At the PBEsol level, ordered In0.25Ga0.75P0.25As0.75 (space group Pmm2) shows a calculated widest gap in the density of states around EF of 0.413 eV and a calculated E_LUMO − E_HOMO of 0.413 eV.